Formula	Space group	System	Method	Remark	Static dielectric constant ε_0
ScAu3O6	P-1	-	DFT-PBEsol	doubtful	12
CaAuF5	P-1	-	DFT-PBEsol	-	6
ordered In0.5Al0.5S	Cm	-	DFT-PBEsol	doubtful	27
ordered GaP0.5As0.5	Cm	(010) plane strained biaxially by +3%, remaining dimensions unchanged	DFT (r2SCAN)	doubtful	14
Rb2Ag2HfS4	C222	-	DFT-PBEsol	-	10
ordered AlP0.5As0.5	Pmn21	under uniaxial strain of +2.4% in the [010] direction, other dimensions fixed	DFT-PBEsol	-	11
MgScAlTe4	I-4	-	DFT-PBEsol	-	10
CdGeO3	R-3c	P = 10 GPa	DFT-PBEsol	-	27
In3Ga2AlP6	Pm	-	DFT-PBEsol	doubtful	13
KVCl6	F-43m	-	DFT-PBEsol	doubtful	10
ordered Mg0.25Zn0.75Se	P3m1	-	DFT-PBEsol	-	9
MgSc2Se2S2	C2	-	DFT-PBEsol	-	8
Cs2UO4	I4/mmm	-	GAM	-	20
CsClF2	P63/mmc	-	DFT-PBEsol	-	6
HfZrO2Se2	Pmm2	P = 8 GPa	DFT-PBEsol	doubtful	38
YAuO2	P63/mmc	(0001)-plane biaxial strain: +0.5%	DFT-PBEsol	-	12